DFT results

FeB-type HfSi [Pnma], -1% uniaxial strain along [100] by PBE => density of states within about 0.2 eV of the Fermi energy 0.219 states/eV per atom, E(ε) − E(0) 0.985 meV/atom, uniaxial stress (tension positive) -1.841 GPa
WReSeTe3 [P3m1] by r2SCAN+rVV10 => density of states within about 0.2 eV of the Fermi energy 0.528 states/eV per atom
trigonal ordered Ga1.5Al0.5NAs [P3m1] by PBE => density of states within about 0.2 eV of the Fermi energy 0.146 states/eV per atom
hexagonal CrVSe2Te2 [P-6m2], +3% biaxial (0001) strain at constant perpendicular cell length by rev-vdW-DF2 => density of states within about 0.2 eV of the Fermi energy 0.689 states/eV per atom, electron spin polarization in an energy window around E_F 41.25 %, highest spin moment of any atom 2.306 μ_B, E(ε) − E(0) 24.29 meV/atom, avg. in-plane stress (+ = tension) -0.624 GPa
TiNiSi4 [Amm2], at 5 GPa by PBEsol (remark: doubtful: the average over energy may be far from the value at the Fermi level itself, and can even change the other way) => density of states within about 0.2 eV of the Fermi energy 0.561 states/eV per atom
C15 SrIr2, -2.4% [111] uniaxial strain by optB88-vdW (remark: doubtful: the average over energy may be far from the value at the Fermi level itself, and can even change the other way) => density of states within about 0.2 eV of the Fermi energy 1.024 states/eV per atom
rhombohedral Ga2NP [R-3m] by r2SCAN+D3(BJ) => density of states within about 0.2 eV of the Fermi energy 0.247 states/eV per atom, Fermi-surface average of v_F 9.296 10⁵ m/s
trigonal Zr5TaC4 (zirconium tantalum carbide) [P3m1] by r2SCAN+rVV10 => density of states within about 0.2 eV of the Fermi energy 0.509 states/eV per atom
rhombohedral PbZnTe2 (lead zinc telluride) [R-3m] by r2SCAN => density of states within about 0.2 eV of the Fermi energy 0.130 states/eV per atom
Ag2InAl3 [Fmm2] by vdW-DF => density of states within about 0.2 eV of the Fermi energy 0.376 states/eV per atom
hexagonal VSSe [P6_3mc] by PBEsol => density of states within about 0.2 eV of the Fermi energy 0.445 states/eV per atom, electron spin polarization in an energy window around E_F -31.46 %, highest spin moment of any atom 0.909 μ_B
tetragonal La2Ni2In intermetallic [P4/mbm], +1.12% shear, axes [100] and [001] by LDA => density of states within about 0.2 eV of the Fermi energy 0.654 states/eV per atom